At the r2SCAN meta-GGA level, YVN2 (P63/mmc) shows an electric field gradient V$_{zz}$ at N of -1.14 ×10²¹ V/m², an asymmetry parameter of the electric field gradient at N of 0.04, a magnitude of the N quadrupole coupling constant of 0.563 MHz and a position of the highest-frequency peak in the nitrogen NQR spectrum of 0.428 MHz. At the r2SCAN+rVV10 level, Cs2KGaP2 (Ibam) shows an electric field gradient V$_{zz}$ at Cs of -10.3 ×10²¹ V/m², an asymmetry parameter of the electric field gradient at Cs of 0.76, a magnitude of the Cs quadrupole coupling constant of 0.851 MHz, a position of the highest-frequency peak in the cesium NQR spectrum of 0.171 MHz, an electric field gradient V$_{zz}$ at K of -4.21 ×10²¹ V/m² and an asymmetry parameter of the electric field gradient at K of 0.50.